Computed values

Calculations on TaNi3 [Pmmn] (-2% uniaxial strain along [100]) with PBEsol yield a DOS within ~0.2 eV of EF of 0.613 states/eV per atom, an E_strained − E_unstrained of 4.923 meV per atom and a longitudinal stress in uniaxial tension (+) or compression (−) of -6.551 GPa.
With WC, we obtain for Mg2Pt2ZnIn [P-4m2] a DOS within ~0.2 eV of EF of 0.411 states/eV per atom.
With r2SCAN, we obtain for FeAu7 [Fm-3m] a DOS within ~0.2 eV of EF of 0.854 states/eV per atom, a spin polarization around the Fermi energy of -65.12 % and a largest single-site spin moment (m_max) of 3.274 Bohr magnetons.
Calculations on Nb3MoRu2 [P4/mmm] (biaxially strained by +2% in the (001) plane, cell otherwise fixed) with BEEF-vdW yield a DOS within ~0.2 eV of EF of 0.875 states/eV per atom, an E_strained − E_unstrained of 18.64 meV per atom and an avg. in-plane stress (+ = tension) of 9.342 GPa.